First-principles data

[PET-OMat-S (machine-learned potential)] B11 TiAg (P4/nmm, no. 129), potassium incorporated on the titanium sublattice, 1/16 substitution: energy of substitution = 4.36 eV
[SCAN+rVV10] SrAl4O7 (C2/c), H substituting for O (site 1 of 4), 1 in 28 (remark: doubtful: it includes the strain energy of another functional's geometry): energy of substitution = 7.83 eV
[PET-MAD-S 1.6 (machine-learned potential)] tetragonal dititanium carbide (Ti2C) (#141), Mg atom occupying a Ti lattice site (Mg_Ti), substituted fraction x = 1/16: energy of substitution = 1.80 eV
[DFT-PBEsol] trigonal Cd2MgS2Te (#156), I atom occupying a S lattice site (I_S) (next to 1 Cd and 3 Mg), substituted fraction x = 1/18: energy of substitution = 1.15 eV
[GAM] tetragonal ordered Hf0.25Zr0.75N (#123), P atom occupying a N lattice site (P_N) (next to 6 Zr), substituted fraction x = 1/16 (remark: doubtful: it includes the strain energy of another functional's geometry): energy of substitution = 2.30 eV
[r²SCAN+rVV10] Sn5Ge7Si4 (P3m1), Sb substituting for Sn (next to 3 Si and 1 Sn), 1 in 15: energy of substitution = 0.80 eV
[rVV10] orthorhombic La2STe2 (#36), Bi atom occupying a Te lattice site (Bi_Te) (10-fold site), substituted fraction x = 1/12 (remark: doubtful: it includes the strain energy of another functional's geometry): energy of substitution = 2.17 eV
[HSE06+D3(BJ)] trigonal Al2Mg2Se5 (#164), In atom occupying an Al lattice site (In_Al), substituted fraction x = 1/8 (remark: doubtful: it includes the strain energy of another functional's geometry): energy of substitution = 0.86 eV
[DFT (LDA)] monoclinic In7AsSb6 (#8), Sn atom occupying an In lattice site (Sn_In) (site 7 of 7), substituted fraction x = 1/21 (remark: doubtful: it includes the strain energy of another functional's geometry): energy of substitution = 0.67 eV
[DFT-PBEsol] orthorhombic ZnCaO2 (#62), Ag atom occupying a Ca lattice site (Ag_Ca), substituted fraction x = 1/8: energy of substitution = 6.84 eV
[DFT-PBEsol] trirutile VTa2O6, Bi atom occupying a Ta lattice site (Bi_Ta), substituted fraction x = 1/8 (remark: not the ground state): energy of substitution = 4.37 eV
[HSE06+D3(BJ)] monoclinic BaSbSe2F (#14), Rb atom occupying a Ba lattice site (Rb_Ba), substituted fraction x = 1/8 (remark: doubtful: it includes the strain energy of another functional's geometry): energy of substitution = 4.42 eV
[MACE-MPA-0 (machine-learned potential)] tetragonal distrontium stannate (Sr2SnO4) (#138), H atom occupying an O lattice site (H_O) (site 3 of 3), substituted fraction x = 1/16: energy of substitution = 4.07 eV
[r²SCAN+rVV10] monoclinic NiC4N2H8O4 (#12), F atom occupying an O lattice site (F_O), substituted fraction x = 1/8: energy of substitution = 1.20 eV
[rVV10] rhombohedral GeBi2Te4 (#166), K atom occupying a Bi lattice site (K_Bi), substituted fraction x = 1/8: energy of substitution = -0.11 eV
[DFT-PBEsol] Cu3PSe4 (Pmn21), Sn substituting for P, 1 in 4: energy of substitution = -0.72 eV